{"compound": "Pca2_1 ZrO₂ (111) slab in vacuum (5 cation layers)", "system": "bare slab, polar direction along c", "method": "r2SCAN+rVV10", "remark": "not checked against measurements", "mean Bader charge of the cations in cation layer 1 from the face the polarization points toward [e]": 2.64, "mean Bader charge of the cations in cation layer 2 from the face the polarization points toward [e]": 2.68, "mean Bader charge of the cations in cation layer 3 from the face the polarization points toward [e]": 2.68, "mean Bader charge of the cations in cation layer 4 from the face the polarization points toward [e]": 2.69, "mean Bader charge of the cations in cation layer 5 from the face the polarization points toward [e]": 2.65}
{"compound": "β-Si3N4", "space_group": "P63/m", "system": "interstitial C, charge +1, spin 1/2, about C1 symmetry, nucleus: Si with 4 N at 1.70 to 1.73 Å, 2.54 Å from the atom with the most spin", "method": "HSE", "atomic spin population (Voronoi partitioning) [electrons]": 0.023, "spin-up minus spin-down s occupation in the atom's PAW sphere [electrons]": 0.009, "site-projected net spin of p character (PAW sphere) [electrons]": 0.014, "d-projected spin magnetization within the atom's PAW sphere [electrons]": 0.004}
{"compound": "gas-phase ion-pair formation e⁻ + Pd(acac) → Pd⁺ + acac⁻ + e⁻", "system": "acac: acetylacetonato", "method": "ωB97M-V//ωB97X-D3(BJ)", "remark": "not checked against measurements", "thermochemical threshold at 0 K [eV]": 7.96}
{"compound": "gas-phase abstraction Cu(iPr-amd) + CH3 → Cu(CH3CH(CH2)NC(CH3)NCH(CH3)CH3) + CH4", "system": "iPr-amd: N,N'-diisopropylacetamidinate", "method": "ωB97M-V//ωB97X-D3(BJ)", "Eckart tunnelling factor κ at 100 °C for the highest TS": 23, "Eckart tunnelling factor κ at 200 °C for the highest TS": 6.3, "Eckart tunnelling factor κ at 300 °C for the highest TS": 3.4, "Eckart tunnelling factor κ at 400 °C for the highest TS": 2.4}